* surface reaction SiF_ads + H_ads → HF_ads + Si_ads on Ir(211): harmonic transition-state theory on rev-vdW-DF2 (remark: this method missed its lab check on barriers) log10 of the forward rate constant in s⁻¹ at 200 °C, per site at unit coverages -9.9, log10 of the forward rate constant in s⁻¹ at 300 °C, per site at unit coverages -5.8, log10 of the forward rate constant in s⁻¹ at 400 °C, per site at unit coverages -2.9, log₁₀(k_−1/s⁻¹), reverse step, per site with θ = 1 for each reacting adsorbate, T = 300 °C 11.2
* Mo(NH₃)(PF₃)* dissociation to Mo(NH₂)(PF₃)* and H* on the Mo/N termination of β-Mo₂N(001): harmonic transition-state theory on rev-vdW-DF2 (remark: this method missed its lab check on barriers) log10(kf/s⁻¹) at 200 °C 6.5, log10(kf/s⁻¹) at 300 °C 7.5, log10(kf/s⁻¹) at 400 °C 8.2, log₁₀(k_−1/s⁻¹), reverse step, per site with θ = 1 for each reacting adsorbate, T = 300 °C -1.6
* reaction Co(acac)* → Co(CH3C(O)CHC(CH2)O)* + H* on Co(0001), acac: acetylacetonate: harmonic transition-state theory on r2SCAN+rVV10//rev-vdW-DF2 (remark: the same calculation in rev-vdW-DF2 missed its lab check on barriers) log10(kf/s⁻¹) at 200 °C 9.8, log10(kf/s⁻¹) at 300 °C 10.4, log10(kf/s⁻¹) at 400 °C 10.8, log₁₀(k_−1/s⁻¹), reverse step, per site with θ = 1 for each reacting adsorbate, T = 300 °C 5.8
* reaction AlH2(Cp)* → AlH(Cp)* + H* on Al/Co-terminated CoAl(110): harmonic transition-state theory on rev-vdW-DF2 (remark: this method missed its lab check on barriers) log10(kf/s⁻¹) at 200 °C 12.9, log10(kf/s⁻¹) at 300 °C 13.0, log10(kf/s⁻¹) at 400 °C 13.0, log₁₀(k_−1/s⁻¹), reverse step, per site with θ = 1 for each reacting adsorbate, T = 300 °C 12.0, log10 of the reactive sticking coefficient at 300 °C 0.0
* SiCl(CH₃)₃* → Si(CH₃)₃* + Cl* on Ru(0001): harmonic transition-state theory on rev-vdW-DF2 (remark: this method missed its lab check on barriers) log10(kf/s⁻¹) at 200 °C 6.3, log10(kf/s⁻¹) at 300 °C 7.3, log10(kf/s⁻¹) at 400 °C 8.0, log₁₀(k_−1/s⁻¹), reverse step, per site with θ = 1 for each reacting adsorbate, T = 300 °C -2.3, log10 of the reactive sticking coefficient at 300 °C -2.8
* CF₃C(O)O* → CF₃* + CO₂* on Rh(111): harmonic transition-state theory on optB88-vdW//rev-vdW-DF2 (remark: the same calculation in rev-vdW-DF2 missed its lab check on barriers) log10(kf/s⁻¹) at 200 °C -5.9, log10(kf/s⁻¹) at 300 °C -2.6, log10(kf/s⁻¹) at 400 °C -0.2, log₁₀(k_−1/s⁻¹), reverse step, per site with θ = 1 for each reacting adsorbate, T = 300 °C -5.2
* the reaction SiH2F2* → SiHF2* + H* on Ni-terminated δ-Ni2Si(100) (axes b < a < c): harmonic transition-state theory on optB88-vdW//rev-vdW-DF2 (remark: the same calculation in rev-vdW-DF2 missed its lab check on barriers; it probably has a faster way to split) log10(kf/s⁻¹) at 200 °C 12.2, log10(kf/s⁻¹) at 300 °C 12.4, log10(kf/s⁻¹) at 400 °C 12.5, log₁₀(k_−1/s⁻¹), reverse step, per site with θ = 1 for each reacting adsorbate, T = 300 °C 12.5, log10 of the reactive sticking coefficient at 300 °C 0.0
* the reaction SiHCl* → SiH* + Cl* on Si-terminated NbSi2(10-12): harmonic transition-state theory on optB88-vdW//rev-vdW-DF2 (remark: the same calculation in rev-vdW-DF2 missed its lab check on barriers; the saddle is mainly another motion than the bond's breaking) log10(kf/s⁻¹) at 200 °C 9.1, log10(kf/s⁻¹) at 300 °C 9.7, log10(kf/s⁻¹) at 400 °C 10.2, log₁₀(k_−1/s⁻¹), reverse step, per site with θ = 1 for each reacting adsorbate, T = 300 °C 5.5